Compound	Case	Functional	Remark	Segregation energy from a substitutional site in bulk Ru (negative if bound) [eV]
S at the symmetric [12̄10] tilt grain boundary with (101̄3) boundary plane in hcp Ru	solute swapped for a Ru atom 0.9 Å from the plane of the boundary, one per 0.67 nm² of boundary area	r²SCAN	this method missed its lab check	-0.42